DFT results

When the tantalum indium carbide Ta₂In₂C [R3̄m, #166] is calculated with HSE06, the calculated electronic band gap is 0.0 eV.